DFT results

Task: estimate the PBEsol+DMFT result for the (100) surface plane of ErMn2Si2 [I4/mmm] (3.8 Å slab).
Answer: largest persistent d-electron local moment in the paramagnet 2.823 μB and max. instantaneous d moment 3.144 μB

Q: What does PBEsol+DMFT give for A15 GeMo3?
A: The largest persistent d-electron local moment in the paramagnet is 0.078 μB, the max. instantaneous d moment is 1.749 μB and the mass enhancement factor is 1.102.